Formula; Symmetry; System; Method; Remark; a_iso(²⁷Al) [MHz]; ²⁷Al anisotropic hyperfine constant b (A∥ = a + 2b) [MHz]
θ-Al2O3; C2/m; vacancy of Al, charge -1, spin 1, on the Al site with 4 O at a mean 1.77 Å, about C2h symmetry, nucleus: Al with 4 O at 1.75 to 1.80 Å, 4.33 Å from the atom with the most spin, mean of 4 alike; PBEsol on HSE06 geometries; the isotropic part lacks core polarization; 0.29; 0.15
wurtzite AlN; -; As substitutional on Al (As_Al), charge +1, spin 1/2, about Cs symmetry, nucleus: Al with 4 N at 1.88 to 1.90 Å, 7.71 Å from the atom with the most spin, mean of 2 alike; DD-PBE0 on HSE06 geometries; "this charge is never the stable one; rough, as it's sensitive to the k-mesh; the isotropic part lacks core polarization"; 5.83; 0.28